{"compound": "Sc2Al", "space_group": "P63/mmc", "method": "r2SCAN meta-GGA", "bulk modulus [GPa]": 74, "shear modulus [GPa]": 51, "elastic modulus (E) [GPa]": 124}
{"compound": "Cs2MgMnF6", "space_group": "P4/mmm", "method": "r2SCAN+U", "formation energy per atom [eV/atom]": -3.25}
{"compound": "VRe3Ru2", "space_group": "P-62m", "method": "r2SCAN meta-GGA", "largest site-resolved magnetic moment [μ_B]": 0.77, "volume magnetization μ0M [T]": 0.15, "unsigned degree of spin polarisation at EF [%]": 12, "magnetic energy difference ΔE = E_other − EFM (lowest-energy other order) [meV per magnetic atom]": 4.1}
{"compound": "CsOs(PO4)2", "space_group": "P-3", "method": "r2SCAN meta-GGA", "mass per unit volume [g/cm³]": 4.52, "decomposition energy ΔEd (compound minus competing phases) [meV per atom]": -6, "cohesive energy of the solid [eV/atom]": 5.21}